Calculated properties

We ran HSE06 on a (10-10)-oriented surface of Co5Al intermetallic (P-62m) (film 11.2 angstroms in thickness) and found that its computed band gap is 0.00 eV.
When a substitutional Pd impurity at the Zn site in chalcopyrite zinc germanium arsenide (I-42d) (Pd doping level: 12.5%) is calculated with rev-vdW-DF2, the computed gap between filled and empty levels is 0.000 eV.
When cobalt ruthenium phosphide (CoRuP2) (P2_1/m) is calculated with HSE06, the density of states within about 0.2 eV of the Fermi level is 0.146 states/eV per atom.
When Na substituting for In (7-fold site) in Pd3In7 (Im-3m) (1 in 28) is calculated with r2SCAN+D3(BJ) (remark: doubtful), the density of states within about 0.4 eV of the Fermi level is 0.247 states/eV per atom.
When Fe substituting for Al (site 3 of 6) in RuCu3Al6 (P3m1) (1 in 24) is calculated with r2SCAN+rVV10, the density of states within about 0.4 eV of the Fermi level is 0.234 states/eV per atom, the spin polarisation near the Fermi level is -2.35 %, the net spin moment of the cell is 3.744 μB and the largest spin moment on one atom is 3.261 μB.
We ran WC on a (110)-cut slab of YScPd2 intermetallic (~7 Å thick, outermost Pd replaced by Ni) and found that its density of states within about 0.2 eV of the Fermi level is 0.670 states/eV per atom.
We ran HSE06 on the neutral Ag self-interstitial in barium palladium silver antimonide (Ba2PdAg3Sb4) (P-4m2) (30-site supercell) (remark: doubtful) and found that its density of states within about 0.4 eV of the Fermi level is 0.305 states/eV per atom.
When the (101) surface of δ′-Ti2N (I41/amd) (11.2 Å film) is calculated with r2SCAN, the surface energy is 2.62 J/m2.
We ran LDA on a (010)-oriented surface of InGa2BAs4 (Cm) (film 9.8 angstroms in thickness) and found that its computed band gap is 0.69 eV.
We ran TASK on the (11-20) surface of HfCuZn (P-6m2) (8.6 Å film) and found that its computed band gap is 0.00 eV.
When a (11-20)-oriented surface of InSbSnS (R3m) (film 7.1 angstroms in thickness) is calculated with HISS+SOC (remark: doubtful: it includes the strain energy of another functional's geometry), the surface energy is 0.24 J/m2.
When Cu substituting for Ir (site 3 of 3) in Ca2Ir4NiP3 (P-4m2) (1 in 12) is calculated with BEEF-vdW (remark: doubtful: it includes the strain energy of another functional's geometry), the substitution energy is 0.32 eV.